DFT results

Calculations on bcc W Σ5 (310)[001] symmetrical tilt grain boundary with C impurity (area per solute atom of 0.79 nm²) with r2SCAN (remark: not checked against measurements) yield a free-surface segregation energy from an interstitial site in bulk W (negative if bound) (solute at its most stable site on either fracture surface) of -3.41 eV.